Calculated properties

| Formula | Space group | Functional | Mixing energy relative to CdCN₂ and ZnCN₂ in the R-3m structure [meV per atom] |
|---|---|---|---|
| Zn2CdC3N6 | C2/m | RPA@r²SCAN | 3.873 |